Compound  Symmetry  System  Method  Result
In3AlP2Sb2  No. 38  -1% uniaxial strain parallel to [100]  GGA-PBEsol  strain-induced change in total energy 0.681 meV atom⁻¹; σ_uniaxial (tensile > 0) -0.751 GPa
NaErO2  No. 141  -  GGA-PBEsol  net magnetization 0.75 μB per atom
kotulskite (PdTe)  P63/mmc  -  optB88-vdW  lowest ω_opt(Γ) (< 0 if imaginary) 70.26 cm-1
Zr4AuCu  No. 97  -  GGA-PBEsol  D(E) averaged from about 0.2 eV below to about 0.2 eV above EF 1.308 states/eV per atom